With r2SCAN-D4/SMD//B3LYP-D4, we obtain for the aqueous cleavage of the Si-N bond of Si(OH)3-NH2 (a cluster model of silicon nitride) by acid hydrolysis with H3O⁺ (6 further explicit waters, etchant at 1 mol/L, associative path) (remark: this method missed its lab check; ωB97M-V's Si-N barriers are far below those from measured etch rates) a Gibbs free energy barrier at 25 °C (largest rise from the reactants or any preceding minimum) of 20.7 kJ mol⁻¹ and a log10 of the reaction rate per bond in 1/s from the Eyring equation at 25 °C with 1 M etchant of 9.2. Calculations on the attack by water, facilitated by aqueous H2PO4⁻, that cleaves the Si–N linkage of a Si(NHSiH3)2(OH)-NHSiH3 cluster representing silicon nitride (3 additional explicit water molecules, 1 M etchant, associative pathway, not the lowest path found) with ωB97M-V/SMD//B3LYP-D4 (remark: this method missed its lab check; ωB97M-V's Si-N barriers are far below those from measured etch rates) yield a Gibbs free energy barrier at 25 °C (largest rise from the reactants or any preceding minimum) of 77.3 kJ mol⁻¹. With ωB97M-V/SMD//B3LYP-D4, we obtain for the aqueous cleavage of the Si-O bond of SiF3-OSi(OSiH3)3 (a cluster model of SiO2) by HF with H3O⁺ (3 further explicit waters, etchant at 1 mol/L, its parts already together, associative path) (remark: this method missed its lab check) a Gibbs free energy barrier at 25 °C (largest rise from the reactants or any preceding minimum) of 46.9 kJ mol⁻¹ and a common logarithm of the transition-state theory (TST) rate per bond per second with 1 molar pre-associated etchant at 25 °C of 4.6. With PBE0-D3(BJ)/SMD//B3LYP-D4, we obtain for the oxidation of the Ge–Si bond in the SiGe cluster model Ge(GeH3)(SiH3)(OH)-SiH3 by H2O2 in aqueous solution (1 M etchant, +3 explicit H2O, multi-step oxidation) (remark: this method missed its lab check; ωB97M-V's barriers for Ge and SiGe are far above those from measured etch rates) a Gibbs free energy barrier at 25 °C (largest rise from the reactants or any preceding minimum) of 78.9 kJ mol⁻¹ and a log10 of the reaction rate per bond in 1/s from the Eyring equation at 25 °C with 1 M etchant of -1.0. With ωB97M-V/C-PCM//B3LYP-D4, we obtain for the aqueous etch step in which H2O cleaves the Ge-Ge bond of Ge(GeH3)(OH)2-GeH3 (cluster model of Ge) with assistance from H3PO4 (extra explicit waters: 3, etchant: 1 M, mechanism: direct (no adduct), path: alternative to the lowest found) (remark: this method missed its lab check; ωB97M-V's barriers for Ge and SiGe are far above those from measured etch rates) a Gibbs free energy barrier at 25 °C (largest rise from the reactants or any preceding minimum) of 166.6 kJ mol⁻¹. With ωB97M-V/SMD//B3LYP-D4, we obtain for the reaction of the F⁻ anion with SiH(GeH3)2–GeH3 (model compound for SiGe) that cleaves the Si–Ge linkage in water (3 additional explicit water molecules, 1 M etchant, associative pathway, not the lowest path found) (remark: this method missed its lab check; rough, as a constrained structure stands in for a saddle; ωB97M-V's barriers for Ge and SiGe are far above those from measured etch rates) a Gibbs free energy barrier at 25 °C (largest rise from the reactants or any preceding minimum) of 97.6 kJ mol⁻¹. Calculations on the aqueous cleavage of the B-O bond of B(OH)2-OPO(OH)2 (a cluster model of borophosphosilicate glass) by HF with H3O⁺ (3 further explicit waters, etchant at 1 mol/L, its parts already together, an alternative to the lowest path found, associative path) with ωB97M-V/C-PCM//B3LYP-D4 (remark: this method missed its lab check) yield a Gibbs free energy barrier at 25 °C (largest rise from the reactants or any preceding minimum) of 39.4 kJ mol⁻¹. Calculations on the aqueous GeH2(OH)-SGeH3 + HF reaction (Ge–S cleavage, GeS2 cluster model) (3 extra explicit H2O, [etchant] = 1 M, associative pathway) with LC-ωPBE-D3(BJ)/SMD//B3LYP-D4 (remark: this method missed its lab check) yield a Gibbs free energy barrier at 25 °C (largest rise from the reactants or any preceding minimum) of 71.4 kJ mol⁻¹ and a log10 of the reaction rate per bond in 1/s from the Eyring equation at 25 °C with 1 M etchant of 0.3. Calculations on the attack of HF in water that breaks the Si-Si bond of SiH2(OH)-Si(GeH3)3 (a model cluster for SiGe) (3 extra explicit H2O, [etchant] = 1 M, associative pathway) with LC-ωPBE-D3(BJ)/SMD//B3LYP-D4 (remark: this method missed its lab check) yield a Gibbs free energy barrier at 25 °C (largest rise from the reactants or any preceding minimum) of 85.9 kJ mol⁻¹ and a log10 of the reaction rate per bond in 1/s from the Eyring equation at 25 °C with 1 M etchant of -2.3. With ωB97M-V/C-PCM//B3LYP-D4, we obtain for the aqueous-phase H2O2 oxidation of the SiHF2-SiH3 cluster model of Si at its Si-Si bond (1 M etchant, +3 explicit H2O, multi-step oxidation) (remark: this method missed its lab check) a Gibbs free energy barrier at 25 °C (largest rise from the reactants or any preceding minimum) of 70.4 kJ mol⁻¹ and a log10 of the reaction rate per bond in 1/s from the Eyring equation at 25 °C with 1 M etchant of 0.5. Calculations on the reaction of the HF2⁻ anion with GeF3–SiH3 (model compound for SiGe) that cleaves the Ge–Si linkage in water (3 extra explicit H2O, [etchant] = 1 M, associative pathway) with PBE0-D3(BJ)/SMD//B3LYP-D4 (remark: this method missed its lab check; ωB97M-V's barriers for Ge and SiGe are far above those from measured etch rates) yield a Gibbs free energy barrier at 25 °C (largest rise from the reactants or any preceding minimum) of 137.0 kJ mol⁻¹ and a log10 of the reaction rate per bond in 1/s from the Eyring equation at 25 °C with 1 M etchant of -11.2. Calculations on the acidic hydrolysis of SiH2(SiH3)–Br (a cluster model for Si after halogen-based etching) at its Si–Br bond by H3O⁺ in water (3 extra explicit H2O, [etchant] = 1 M, associative pathway) with PBE0-D3(BJ)/SMD//B3LYP-D4 (remark: this method missed its lab check; rough, as its top isn't a saddle; probably too high, as the hydronium must stay beside the bond) yield a Gibbs free energy barrier at 25 °C (largest rise from the reactants or any preceding minimum) of 54.8 kJ mol⁻¹ and a log10 of the reaction rate per bond in 1/s from the Eyring equation at 25 °C with 1 M etchant of 3.2. Calculations on the reaction in water of the HF2⁻ anion with the silicon nitride model compound Si(NH2)2(OH)-NH2 to break the Si–N bond (3 additional explicit water molecules, 1 M etchant, associative pathway, not the lowest path found) with DLPNO-CCSD(T)/CBS//B3LYP-D4 plus ωB97M-V/SMD solvation (remark: this method missed its lab check; ωB97M-V's Si-N barriers are far below those from measured etch rates) yield a Gibbs free energy barrier at 25 °C (largest rise from the reactants or any preceding minimum) of 42.7 kJ mol⁻¹. Calculations on H3PO4-facilitated water attack on cluster-modeled SiCN (Si(CH3)2(NH2)-NHSiH3) with Si-N bond rupture in an aqueous medium (3 additional explicit water molecules, 1 M etchant, associative pathway, not the lowest path found) with PBE0-D3(BJ)/SMD//B3LYP-D4 (remark: this method missed its lab check; ωB97M-V's Si-N barriers are far below those from measured etch rates) yield a Gibbs free energy barrier at 25 °C (largest rise from the reactants or any preceding minimum) of 48.7 kJ mol⁻¹. Calculations on the aqueous GeH2(OH)-TeGeH3 + HCl reaction (Ge–Te cleavage, GeTe cluster model) (3 additional explicit water molecules, 1 M preassociated etchant, direct pathway without adduct formation) with PBE0-D3(BJ)/SMD//B3LYP-D4 (remark: this method missed its lab check) yield a Gibbs free energy barrier at 25 °C (largest rise from the reactants or any preceding minimum) of 52.0 kJ mol⁻¹ and a common logarithm of the transition-state theory (TST) rate per bond per second with 1 molar pre-associated etchant at 25 °C of 3.7. Calculations on the H3O⁺-assisted cleavage of the Si–N bond of Si(NHSiH3)(OH)2-NHSiH3 (a Si3N4 model cluster) by HF in water (3 extra explicit H2O, [preassociated etchant] = 1 M, associative alternative to the lowest-energy path found) with ωB97M-V/C-PCM//B3LYP-D4 (remark: this method missed its lab check; rough, as a constrained structure stands in for a saddle; ωB97M-V's Si-N barriers are far below those from measured etch rates) yield a Gibbs free energy barrier at 25 °C (largest rise from the reactants or any preceding minimum) of 38.5 kJ mol⁻¹. With ωB97M-V/C-PCM//B3LYP-D4, we obtain for the aqueous cleavage of the Si-O bond of Si(OH)3-OSiH3 (a cluster model of SiO2) by H2F3⁻ (3 further explicit waters, etchant at 1 mol/L, an alternative to the lowest path found, associative path) (remark: this method missed its lab check) a Gibbs free energy barrier at 25 °C (largest rise from the reactants or any preceding minimum) of 59.5 kJ mol⁻¹. Calculations on the H3PO4-induced splitting of the Si–N bond in a water-solvated silicon nitride cluster (Si(OH)3-NHSiF3) (3 additional explicit water molecules, 1 M etchant, associative pathway, not the lowest path found) with LC-ωPBE-D3(BJ)/SMD//B3LYP-D4 (remark: this method missed its lab check; ωB97M-V's Si-N barriers are far below those from measured etch rates) yield a Gibbs free energy barrier at 25 °C (largest rise from the reactants or any preceding minimum) of 62.9 kJ mol⁻¹. With ωB97M-V/SMD//B3LYP-D4, we obtain for the reaction of the F⁻ anion with Al(OH)2(H2O)–NHAl(OH)2(H2O) (model compound for AlN) that cleaves the Al–N linkage in water (3 added explicit waters, c(etchant) = 1 mol/L, via initial addition of the new group to the metal) (remark: this method missed its lab check; the metal has fewer neighbors than in many solids, so may react far more easily than its film; the metal may hold too few waters; ωB97M-V's barriers on metals are below measured ones; forms with a further bridge, which can be much lower, were left out) a Gibbs free energy barrier at 25 °C (largest rise from the reactants or any preceding minimum) of 51.5 kJ mol⁻¹ and a log10 of the reaction rate per bond in 1/s from the Eyring equation at 25 °C with 1 M etchant of 3.8. Calculations on the aqueous cleavage of the Zn-O bond of Zn(OH)(H2O)2-OSn(OH)3 (a cluster model of an oxide of In, Ga, Zn or Sn, such as IGZO or ITO) by HF2⁻ (3 further explicit waters, etchant at 1 mol/L, a path on which the metal first binds the new group) with PBE0-D3(BJ)/SMD//B3LYP-D4 (remark: this method missed its lab check; the metal has fewer neighbors than in many solids, so may react far more easily than its film; the metal may hold too few waters; ωB97M-V's barriers on metals are below measured ones; forms with a further bridge, which can be much lower, were left out) yield a Gibbs free energy barrier at 25 °C (largest rise from the reactants or any preceding minimum) of 38.9 kJ mol⁻¹ and a log10 of the reaction rate per bond in 1/s from the Eyring equation at 25 °C with 1 M etchant of 6.0. With PBE0-D3(BJ)/SMD//B3LYP-D4, we obtain for the reaction of the F⁻ anion with SiF3–SnH3 (model compound for SiGeSn) that cleaves the Si–Sn linkage in water (3 additional explicit water molecules, 1 M etchant, associative pathway, not the lowest path found) (remark: this method missed its lab check; rough, as a constrained structure stands in for a saddle) a Gibbs free energy barrier at 25 °C (largest rise from the reactants or any preceding minimum) of 31.6 kJ mol⁻¹. Calculations on B-O cleavage by aqueous OH⁻ etchant in a BF2-OSi(OH)3 cluster model of BSG (borosilicate glass) (3 extra explicit H2O, [etchant] = 1 M, associative pathway) with DLPNO-CCSD(T)/CBS//B3LYP-D4 plus ωB97M-V/SMD solvation (remark: this method missed its lab check; rough, as its top isn't a saddle) yield a Gibbs free energy barrier at 25 °C (largest rise from the reactants or any preceding minimum) of 94.2 kJ mol⁻¹ and a log10 of the reaction rate per bond in 1/s from the Eyring equation at 25 °C with 1 M etchant of -3.7. With ωB97M-V/C-PCM//B3LYP-D4, we obtain for Ge–H bond scission by OH⁻(aq) in the SiGe model cluster Ge(SiH3)2(OH)–H (3 additional explicit water molecules, 1 M etchant, associative pathway, not the lowest path found) (remark: this method missed its lab check; ωB97M-V's barriers for Ge and SiGe are far above those from measured etch rates) a Gibbs free energy barrier at 25 °C (largest rise from the reactants or any preceding minimum) of 98.3 kJ mol⁻¹. With r2SCAN-D4/SMD//B3LYP-D4, we obtain for the aqueous cleavage of the Hf-O bond of Hf(OH)3-OZr(OH)3 (a cluster model of doped or mixed HfO2) by HF2⁻ (3 added explicit waters, c(etchant) = 1 mol/L, via initial addition of the new group to the metal) (remark: this method missed its lab check; the metal has fewer neighbors than in many solids, so may react far more easily than its film; the metal may hold too few waters; ωB97M-V's barriers on metals are below measured ones; forms with a further bridge, which can be much lower, were left out) a Gibbs free energy barrier at 25 °C (largest rise from the reactants or any preceding minimum) of 56.9 kJ mol⁻¹ and a log10 of the reaction rate per bond in 1/s from the Eyring equation at 25 °C with 1 M etchant of 2.8. With ωB97M-V/C-PCM//B3LYP-D4, we obtain for the reaction of the F⁻ anion with Si(OSiH3)2F–OSiH3 (model compound for SiO2) that cleaves the Si–O linkage in water (3 extra explicit H2O, [etchant] = 1 M, associative pathway) (remark: this method missed its lab check) a Gibbs free energy barrier at 25 °C (largest rise from the reactants or any preceding minimum) of 78.2 kJ mol⁻¹ and a log10 of the reaction rate per bond in 1/s from the Eyring equation at 25 °C with 1 M etchant of -0.9. With ωB97M-V/C-PCM//B3LYP-D4, we obtain for the aqueous cleavage of the Si-Cl bond of Si(OSiH3)2(OH)-Cl (a cluster model of SiO2 with leftover Cl) by F⁻ (3 further explicit waters, etchant at 1 mol/L, associative path) (remark: this method missed its lab check) a Gibbs free energy barrier at 25 °C (largest rise from the reactants or any preceding minimum) of 19.3 kJ mol⁻¹ and a log10 of the reaction rate per bond in 1/s from the Eyring equation at 25 °C with 1 M etchant of 9.4. With ωB97M-V/C-PCM//B3LYP-D4, we obtain for SiO2 etching in water (cluster Si(OH)2F-OSiH3, Si-O bond broken by 2 HF) (3 extra explicit H2O, [preassociated etchant] = 1 M, associative alternative to the lowest-energy path found) (remark: this method missed its lab check) a Gibbs free energy barrier at 25 °C (largest rise from the reactants or any preceding minimum) of 58.6 kJ mol⁻¹. With r2SCAN-D4/SMD//B3LYP-D4, we obtain for the aqueous cleavage of the Si-O bond of Si(OH)2F-OSiH3 (a cluster model of SiO2) by H3PO4 with H3O⁺ (3 further explicit waters, etchant at 1 mol/L, its parts already together, an alternative to the lowest path found, associative path) (remark: this method missed its lab check) a Gibbs free energy barrier at 25 °C (largest rise from the reactants or any preceding minimum) of 56.9 kJ mol⁻¹. With ωB97M-V/C-PCM//B3LYP-D4, we obtain for the aqueous InF2(H2O)-OIn(OH)2(H2O) + HCl reaction (In–O cleavage, In2O3 cluster model) (3 extra explicit H2O, [etchant] = 1 M (pre-associated), not the lowest path found, metal first coordinates the incoming group) (remark: this method missed its lab check; the metal has fewer neighbors than in many solids, so may react far more easily than its film; the metal may hold too few waters; ωB97M-V's barriers on metals are below measured ones; forms with a further bridge, which can be much lower, were left out) a Gibbs free energy barrier at 25 °C (largest rise from the reactants or any preceding minimum) of 83.0 kJ mol⁻¹. With PBE0-D3(BJ)/SMD//B3LYP-D4, we obtain for the aqueous cleavage of the Si-O bond of Si(OSiH3)(OH)2-OSiH3 (a cluster model of SiO2) by HF2⁻ (3 further explicit waters, etchant at 1 mol/L, associative path) (remark: this method missed its lab check) a Gibbs free energy barrier at 25 °C (largest rise from the reactants or any preceding minimum) of 51.8 kJ mol⁻¹ and a log10 of the reaction rate per bond in 1/s from the Eyring equation at 25 °C with 1 M etchant of 3.7. Calculations on the aqueous cleavage of the Si-O bond of Si(OSi(OH)3)2(OH)-OSi(OH)3 (a cluster model of SiO2) by HF2⁻ (3 further explicit waters, etchant at 1 mol/L, an alternative to the lowest path found, associative path) with ωB97M-V/SMD//B3LYP-D4 (remark: this method missed its lab check) yield a Gibbs free energy barrier at 25 °C (largest rise from the reactants or any preceding minimum) of 52.1 kJ mol⁻¹. Calculations on the aqueous cleavage of the Si-O bond of SiF-O at a corner of the cage Si4O6, whose other corners bear H (a cluster model of SiO2) by HF (3 extra explicit H2O, [etchant] = 1 M, associative pathway) with r2SCAN-D4/SMD//B3LYP-D4 (remark: this method missed its lab check) yield a Gibbs free energy barrier at 25 °C (largest rise from the reactants or any preceding minimum) of 34.9 kJ mol⁻¹ and a log10 of the reaction rate per bond in 1/s from the Eyring equation at 25 °C with 1 M etchant of 6.7.